Calculated properties

[PBE+D3(BJ)] InSbSTe2 [R3m]: mass density = 6.253 g/cc, nearest-neighbor distance averaged over all atoms = 2.853 Å, a-axis length = 4.104 Å, lattice constant c = 28.61 Å, mean distance d_avg of the 3 nearest atoms from the In site = 2.645 Å
[PBEsol] AlB2-type titanium diboride: mass density = 4.584 g/cc, nearest-neighbor distance averaged over all atoms = 1.949 Å, a-axis length = 3.019 Å, lattice constant c = 3.190 Å, mean distance d_avg of the 12 nearest atoms from the Ti site = 2.362 Å [experiment: density = 4520 kg/m³ (hexagonal), a = 3.028, c = 3.228 Å]
[r²SCAN] TaNbTiN3 [Amm2]: mass density = 9.585 g/cc, nearest-neighbor distance averaged over all atoms = 2.195 Å, a-axis length = 2.823 Å, unit-cell parameter b = 2.931 Å, lattice constant c = 15.23 Å, mean distance d_avg of the 6 nearest atoms from the Ti site = 2.193 Å
[PBE] trigonal mercury zinc bismuth bromide HgZnBiBr [P3m1, #156]: mass density = 6.497 g/cc, nearest-neighbor distance averaged over all atoms = 2.740 Å, a-axis length = 4.692 Å, lattice constant c = 7.439 Å, mean distance d_avg of the 4 nearest atoms from the Br site = 3.028 Å
[PBEsol] cubic intermetallic ScHfMn4 [F-43m, #216]: mass density = 9.065 g/cc, nearest-neighbor distance averaged over all atoms = 2.570 Å, a-axis length = 6.874 Å, mean distance d_avg of the 6 nearest atoms from the Mn site = 2.430 Å
[PBE] sphalerite zinc telluride, +3.6% biaxial strain in the (001) plane: mass density = 5.265 g/cc, nearest-neighbor distance averaged over all atoms = 2.707 Å, minimum first-shell distance around Te = 2.707 Å, distance from tellurium to the furthest atom in its first coordination sphere = 2.707 Å, strain along the (001) plane normal = -3.919 % [experiment: unstrained ZnTe (cubic, F-43m): density = 5.72 g/cm³ (298 K)]
[PBEsol] tetragonal calcium manganese rhenium sulfide Ca3MnReS7 [I4mm, #107]: mass density = 3.897 g/cc, nearest-neighbor distance averaged over all atoms = 2.424 Å, a-axis length = 4.460 Å, lattice constant c = 25.10 Å, average first-shell bond length around the S site = 2.394 Å
[PBE] orthorhombic Ge2CTe6 [C222, #21]: mass density = 4.191 g/cc, nearest-neighbor distance averaged over all atoms = 2.425 Å, a-axis length = 7.062 Å, unit-cell parameter b = 13.63 Å, lattice constant c = 7.596 Å, average first-shell bond length around the Te site = 2.449 Å
[PBE] Cd2BiBr [P-6m2]: mass density = 6.984 g/cc, nearest-neighbor distance averaged over all atoms = 3.094 Å, a-axis length = 4.310 Å, lattice constant c = 7.591 Å, mean distance d_avg of the 7 nearest atoms from the Cd site = 3.192 Å
[PBE] rhombohedral intermetallic Ni3Cu3In2 [R-3m, #166]: mass density = 9.020 g/cc, nearest-neighbor distance averaged over all atoms = 2.600 Å, a-axis length = 4.247 Å, lattice constant c = 21.09 Å, mean distance d_avg of the 14 nearest atoms from the In site = 2.786 Å
[PBEsol] hexagonal scandium vanadium nitride Sc3V3N8 [P-6, #174]: mass density = 3.324 g/cc, nearest-neighbor distance averaged over all atoms = 1.820 Å, a-axis length = 8.378 Å, lattice constant c = 3.285 Å, mean distance d_avg of the 4 nearest atoms from the Sc site = 2.054 Å
[r²SCAN] tetragonal cadmium chromium molybdenum oxide Cd2CrMoO8 [I-4m2, #119] (remark: doubtful): mass density = 5.040 g/cc, nearest-neighbor distance averaged over all atoms = 1.806 Å, a-axis length = 7.097 Å, lattice constant c = 6.551 Å, mean distance d_avg of the 8 nearest atoms from the Cd site = 2.444 Å
[r²SCAN] AlB2-type CaSi2 [P6/mmm]: mass density = 2.619 g/cc, nearest-neighbor distance averaged over all atoms = 2.613 Å, a-axis length = 4.036 Å, lattice constant c = 4.325 Å, shortest Ca nearest-neighbor distance = 3.179 Å [experiment: CaSi2 (C12, R-3m): density = 2.5 g/cm³]
[PBE] tetragonal ordered Ga0.5Sc0.5N [P-4m2, #115]: mass density = 4.476 g/cc, nearest-neighbor distance averaged over all atoms = 2.029 Å, a-axis length = 3.348 Å, lattice constant c = 4.722 Å, mean distance d_avg of the 4 nearest atoms from the Sc site = 2.090 Å
[PBE] tetragonal lanthanum silver hafnium oxide LaAgHf2O6 [P4/mmm, #123]: mass density = 8.433 g/cc, nearest-neighbor distance averaged over all atoms = 2.209 Å, a-axis length = 4.068 Å, lattice constant c = 8.327 Å, mean distance d_avg of the 6 nearest atoms from the Hf site = 2.066 Å
[PBE] cubic germanium telluride [F-43m, #216]: mass density = 4.340 g/cc, nearest-neighbor distance averaged over all atoms = 2.919 Å, a-axis length = 6.742 Å, shortest Ge nearest-neighbor distance = 2.919 Å [experiment: GeTe (R3m): density = 6.14 g/cm³]